Simulation summary

Formula & Space group & Case & Functional & Remark & Result \\
\hline
Cl_O defect in melt-quenched amorphous InGaZnO$_4$ (quench rate: 3 K/ps) & - & at an O site originally bonded to Zn at 2.02 Å, In at 2.07 Å, Zn at 2.10 Å, In at 2.12 Å & HISS & a learned potential made the glass; not checked against measurements; one site in one model; includes a lasting rearrangement of the glass & V_O filling energy per ½Cl$_2$ (charge 0 vacant, +1 occupied, ε$_F$ at the CBM, negative if energy is released) -1.38 eV; V_O filling energy per ½Cl$_2$ (charge +2 vacant, +1 occupied, ε$_F$ at the CBM, negative if energy is released) -2.48 eV \\
α-cristobalite SiO2(101) with 4.9 single silanols per nm² & - & Si atom (in C3H7Cl2Si; bonded to C and 2 Cl, and to O of the surface) of the adsorbed product of the step O-H* + Si(nPr)Cl3 → O-Si(nPr)Cl2* + HCl, coverage 0.61 per nm² & r2SCAN ΔSCF on r2SCAN+rVV10 geometries & its lab check passed, but had no case like this; the product may have lower forms & Si 2p3/2 core-level binding energy (CLBE, from the surface's pre-adsorption vacuum level, aligned to one measured peak) 108.50 eV; silicon 2p3/2 core-electron binding energy shift (ΔCEBE) from the same level in the substrate -0.15 eV; Si 2p3/2 CLS in the initial-state approximation, relative to the substrate peak 0.28 eV; relaxation contribution to the Si 2p3/2 chemical shift with respect to the substrate peak -0.43 eV \\
cubic ruthenium aluminide & Pm-3m & under a constant hydrostatic pressure of 8 GPa, in shear on (110) along [001], other stresses relaxed, stress and strain counted from the hydrostatic state & GGA-PBEsol & - & true shear stress at a shear strain of 1.4% 2.10 GPa; true shear stress at a shear strain of 3.5% 5.20 GPa; true shear stress at a shear strain of 7% 10.1 GPa; true shear stress at a shear strain of 10.5% 14.3 GPa; true shear stress at a shear strain of 14% 17.6 GPa; true shear stress at a shear strain of 17.5% 19.9 GPa \\
amorphous HfO$_2$ with 6.7 OH/nm² & - & reaction Hf(NMe2)4 → HfC8H24N4(H)* (in which the surface's O-H bond parts, with what it took from the surface in brackets; Hf(NMe2)4 = tetrakis(dimethylamido)hafnium) at a full inhibitor layer of trimethoxy(propyl)silane (bound by Si(nPr)(OMe)3 + H* → SiC5H13O2* + CH4O; 2.5 per nm²), 1.19 nm² cell & HSE06-D3(BJ)//r2SCAN+rVV10 & not checked against measurements; one patch of a glass that a learned potential made & reaction energy before product desorption, relative to the separated reactants 0.15 eV \\
amorphous Al$_2$O$_3$ with 7.2 OH/nm² & - & reaction OH* + PhSH → SPh* + H2O (PhSH = benzenethiol), 1.11 nm² cell & HSE06-D3(BJ)//r2SCAN+rVV10 & r2SCAN+rVV10 missed its lab check on barriers; a lower path may exist; one patch of a glass that a learned potential made; the slab has a lower form & surface reaction barrier starting from the adsorbed state 0.80 eV; saddle-point energy relative to the isolated reactants -0.41 eV \\
Hf_In with added H near the a-Al$_2$O$_3$/a-In$_3$GaZn$_2$O$_8$ interface & - & 2.4 Å into the amorphous In3GaZn2O8 from interface 1 & HSE & one site in one model; not checked against measurements & detachment energy of hydrogen as a free atom when the Fermi level lies at the valence band edge of amorphous In$_3$GaZn$_2$O$_8$ 5.28 eV; energy released on binding a free H atom, with the Fermi level at mid-gap of amorphous In$_3$GaZn$_2$O$_8$ 4.14 eV; dissociation energy for release of a free H atom, E$_F$ = E$_{CBM}$ of a-In$_3$GaZn$_2$O$_8$ 3.01 eV \\
silicon (100)-(2×1) with a single hydrogen on each dimer atom & - & etch step H(g) → H (on the site's own Si), with the surface's Ge-Si parted (the first reaction of H• near the Si-Si dimer bond of (*Ge)2(*SiH)SiH; Ge in place of two of the site's Si neighbours), 1.18 nm² cell & r2SCAN+rVV10 & this method missed its lab check on barriers; another bond may react more easily; no saddle was found; semilocal DFT tends to lower or remove radicals' barriers & activation energy referenced to the starting configuration of the path 0.00 eV \\
free pair of neutral gallium atoms & - & lowest electronic state found, relative to the separate atoms & scalar-relativistic r2SCAN & not checked against measurements & interatomic potential energy U(r) at r = 2 Å -0.672 eV; interatomic potential energy U(r) at r = 2.2 Å -1.385 eV \\